Formula  Space group  Case  Functional  Remark  Result
gaseous Ru(CO)4(OH2)  -  name: aquatetracarbonylruthenium  binary-encounter-Bethe (BEB) theory on G0W0 levels//ωB97X-D3(BJ)  not checked against measurements  total ionisation cross section σ_ion for 8 eV electrons 0.0427 Å²; total ionisation cross section σ_ion for 10 eV electrons 0.764 Å²; total ionisation cross section σ_ion for 12 eV electrons 1.76 Å²; total ionisation cross section σ_ion for 15 eV electrons 3.09 Å²; total ionisation cross section σ_ion for 20 eV electrons 6.90 Å²; total ionisation cross section σ_ion for 30 eV electrons 13.2 Å²
F-43m SiGe with [Be_Ge] = 1.5×10²¹ cm⁻³ (6.25% of Ge sites)  -  ordered alloy, periodic array of neutral dopants, at the undoped r2SCAN lattice, no spin-orbit coupling  r²SCAN  the same calculation in HSE06 missed its lab check  calculated ΔEg (undoped host, same hole density, jellium background) 0.064 eV; conductivity effective mass of the undoped host with an equal hole concentration in jellium 0.394 m_e; unscreened plasmon energy of the undoped host at matched hole density in a homogeneous neutralizing background 3.20 eV
ordered Hf0.5Zr0.5O2  Pc  La-for-Hf substitution paired with H in an interstitial position, polar orthorhombic phase, Hf and Zr in alternate (001) planes, charge +1, spin 1/2, about C1 symmetry, nucleus: Hf with 7 O at 2.03 to 2.25 Å, 2.09 Å from the atom with the most spin  DD-PBE0 on HSE06 geometries  a lower, rearranged state exists; the isotropic part lacks core polarization  ¹⁷⁷Hf Fermi contact hyperfine interaction -23.9 MHz; dipolar ¹⁷⁷Hf hyperfine coupling constant T (A∥ = a_iso + 2T) -0.85 MHz
Ir adatom bearing a cyclic CCHCHCHCH ligand on Ir(100)  -  -  r²SCAN+rVV10//rev-vdW-DF2  the same calculation in rev-vdW-DF2 missed its lab check; an adsorbate's ring lies on the surface, and has nearly left its metal  formation energy (reference species: Ir(s), CH4(g), H2(g)) 5.16 eV
CoCl2 (10-14) with one CoCl2 unit added  -  reaction Co(CH3CN)* + CH3CN(g) → Co(CH3CN)2* at the added Co atom (originally bonded to 4 Cl), 1.49 nm² cell  RPBE//r²SCAN+rVV10  not checked against measurements; its electronic state is in doubt  reaction energy of ligand uptake 0.06 eV
antipolar orthorhombic (Pbca) HfO2 with Ba on 3.12% of the cation sites and Mo on 3.12% of the cation sites  -  stress-free, one quasi-random Hf30BaMoO64 cell  r²SCAN+rVV10  -  volume per cation 33.26 Å^3
cubic boron nitride  -  N antisite on the B site, charge -1, Cs symmetry  PBEsol at r²SCAN's lattice  -  interatomic distance d_N–N from the defect N, averaged over 2 adjacent N atoms 1.450 Å
(0001) surface of α-Al2O3, hydroxylated with 15.3 bridging OH per nm²  -  reaction O-Al(NMe2)2* + H2O → O-Al(NMe2)(OH)* + HNMe2 (co-reactant's ligand exchange; following O-H* + Al(NMe2)3 → O-Al(NMe2)2* + HNMe2; the grafted Al is bonded to one O and one OH of the surface), 1.37 nm² cell  r²SCAN+rVV10  not checked against measurements  energy change on reactant adsorption (adsorbed minus separated) -0.69 eV; reaction energy with reactants and products at infinite separation -0.64 eV; energy of the separated products relative to the separated reactants for the best site identified -0.72 eV; pre-desorption reaction energy E_rxn (vs. separated reactants) -1.48 eV; energy of desorption of the volatile reaction product 0.85 eV
gas-phase reaction e + Ru(PF3)5 → PF3⁺ + Ru(PF3)4 + 2e  -  -  PBE0-D3(BJ)//ωB97X-D3(BJ)  not checked against measurements  reaction threshold energy from thermochemistry at 0 K 13.11 eV
Si vacancy with added 3 H near the interface of HfO2/SiO2 on Si0.75Ge0.25(001) strained to Si  -  3.1 Å into the Si0.75Ge0.25 from interface 1, the upper (001) face of Si0.75Ge0.25 against SiO2  HSE06  one site in one model; the defect moves or rebonds away from this site; not checked against measurements  reaction energy ΔE of passivation by atom exchange with H2 molecules, for a Fermi level in the middle of the Si0.75Ge0.25 band gap (ΔE < 0 if exothermic) -2.28 eV
amorphous Si3N4 functionalized with NH2 (4.3/nm²) and NH (4.3/nm²)  -  etch step (*N)2SiF2 + HCl(g) → (*N)SiClF2 + *NH (HCl breaking the Si-N back bond; once the site has reacted with 1 HF), at the Si that starts bonded to F at 1.59, F at 1.61, N at 1.73 and N at 1.75 Å, whose 1.73 Å bond breaks, 1.16 nm² cell  HSE06-D3(BJ)//r²SCAN+rVV10  r2SCAN+rVV10 missed its lab check on barriers; a higher saddle may lie on the way; a proton is already shared or passed in the adsorbed state; its edge-sharing tetrahedra may be unusually reactive; one patch of a glass that a learned potential made; one site of one small amorphous model; the surface is metastable, as it has a lower form  activation energy Ea with respect to the adsorbed reactant state 1.88 eV
non-crystalline In–Ga–Zn oxide with [In]:[Ga]:[Zn] = 3:2:1  -  In atom (bonded to 6 O; 3.64 Å from the defect) at an O vacancy (charge 0; the missing O was bonded to 3 In and 1 Ga; nearest metals Ga at 1.6 Å, In at 2.0 Å, In at 2.6 Å, In at 2.6 Å and In at 3.6 Å)  LAK on r²SCAN geometries  such values missed their lab check, which had only other elements; a learned potential made the glass  indium-115 quadrupolar coupling C_Q -179 MHz
amorphous In-Zn-O with In:Zn = 2:1  -  In atom (neighbours O at 2.11, 2.11, 2.18, 2.19 and 2.32 Å; H at 1.97 Å; nearest metal In at 3.22 Å; 1.97 Å from the defect) at an O vacancy holding one H (charge -1; as H on metal; the missing O was bonded to 3 In; nearest metals In at 1.7 Å, In at 2.3 Å, In at 2.5 Å, In at 3.0 Å and In at 3.0 Å)  LAK ΔSCF on r²SCAN geometries  not checked against measurements; a learned potential made the glass; the structure isn't a minimum in HSE06; it may ionize in a larger cell; metals trap two of the electrons, and in HSE06 such forms are almost never as stable as charge +1; without the cell's charged background, about 0.2 eV higher per unit of positive charge  In 3d core-level shift (CLS) from the mean In binding energy in the pristine film 0.06 eV
SiO2/4H-SiC(1-100)  -  O atom (bonded to 1 C at 1.12 Å; bonded to the added C; 3.4 Å into the amorphous SiO2 from the interface) at interstitial C (charge +1; spin moment 1 μB; 3.5 Å into the amorphous SiO2 from the interface) in a stack  HSE06  one small model of the interface; atoms move off their sites  oxygen partial atomic charge (IAO scheme, ground state) -0.22 e
Hf0.5Zr0.5O2 (polar orthorhombic, Pca2_1) co-doped with Ga on 3.12% and Sc on 3.12% of cation sites, with charge-compensating vacancies on 1.56% of the O sublattice  -  stress-free, one quasi-random Hf15Zr15GaScO63 cell  r²SCAN  -  mean static relative permittivity at constant strain 23.9; static dielectric constant along the long a axis at fixed strain 20.7; ε22(0), electronic plus ionic, at fixed strain 25.1; static dielectric constant along the polar c axis at fixed strain 25.9
aqueous oxidation of the Si-H bond of SiH(CH3)2-H (a cluster model of hydrogen-rich SiC or SiCO) by HO2⁻  -  3 further explicit waters, etchant at 1 mol/L, one-step oxidation  ωB97M-V/SMD//B3LYP-D4  this method missed its lab check; the change with temperature is unreliable  Gibbs free energy barrier at 80 °C (largest rise from the reactants or any preceding minimum) 99.3 kJ mol⁻¹; per-bond log10 TST rate (rate in s⁻¹) for 1 M etchant at T = 80 °C -1.8